Calculated properties

According to Hartree-Fock, CsHF2 in P63/mmc has an elastic stiffness coefficient c$_{33}$ of 23.72 GPa, an elastic stiffness coefficient c$_{44}$ of 0.92 GPa and an isotropic Poisson ratio (VRH) of 0.413.
According to HSE06, magnesium scandium selenide in No. 82 has an elastic stiffness coefficient c$_{33}$ of 33.90 GPa, an elastic stiffness coefficient c$_{44}$ of 13.28 GPa, an isotropic Poisson ratio (VRH) of 0.327, a v$_{L}$ (polycrystal) of 3.238 km s⁻¹, a transverse elastic wave velocity in the polycrystal of 1.643 km s⁻¹ and a Debye temperature from elastic constants of 176.7 K.
According to PBEsol, NaNbO$_{4}$Rb$_{2}$ in No. 121 has an elastic stiffness coefficient c$_{33}$ of 82.45 GPa, an elastic stiffness coefficient c$_{44}$ of 0.70 GPa and an isotropic Poisson ratio (VRH) of 0.432.
At the PBEsol level, Ca$_{4}$NiS$_{6}$ in No. 167 shows an elastic stiffness coefficient c$_{33}$ of 96.85 GPa, an elastic stiffness coefficient c$_{44}$ of 21.66 GPa, an isotropic Poisson ratio (VRH) of 0.296, a v$_{L}$ (polycrystal) of 5.240 km s⁻¹, a transverse elastic wave velocity in the polycrystal of 2.819 km s⁻¹ and a Debye temperature from elastic constants of 344.1 K.